Simulation summary

the gas-phase dissociation HfCl(OEt)⁺ → HfCl⁺ + OEt by ωB97M-V//ωB97X-D3(BJ) (remark: not checked against measurements; spin-contaminated; a structure keeps a stray imaginary mode) => 0 K dissociation energy 5.40 eV
the gas-phase dissociation CuCp(PH3)⁺ → Cu(PH3) + Cp⁺ by ωB97M-V//ωB97X-D3(BJ) (remark: not checked against measurements) => 0 K dissociation energy 4.75 eV
dissociation of Hf(SH)⁺ into Hf and SH⁺ in the gas phase by ωB97M-V//ωB97X-D3(BJ) (remark: not checked against measurements; spin-contaminated; an atom's spin-orbit lowering may be too small) => 0 K dissociation energy 7.47 eV
the gas-phase dissociation SiCl(SH)⁺ → Si(SH) + Cl⁺ by ωB97M-V//ωB97X-D3(BJ) (remark: not checked against measurements) => 0 K dissociation energy 8.32 eV
the gas-phase dissociation MoCp2Br⁺ → MoCp2⁺ + Br by ωB97M-V//ωB97X-D3(BJ) (remark: not checked against measurements; a ground state's spin is unsure) => 0 K dissociation energy 2.42 eV
gas-phase cleavage of the parent ion SiHClBr⁺ into the fragment ion SiHCl⁺ and atomic Br by ωB97M-V//ωB97X-D3(BJ) (remark: not checked against measurements) => 0 K dissociation energy 3.99 eV
gas-phase cleavage of the parent ion BFCl⁺ into the fragment ion BF⁺ and atomic Cl by ωB97M-V//ωB97X-D3(BJ) (remark: not checked against measurements) => 0 K dissociation energy 6.11 eV
reaction SI2⁺(g) → SI(g) + I⁺(g) by ωB97M-V//ωB97X-D3(BJ) (remark: not checked against measurements) => 0 K dissociation energy 3.10 eV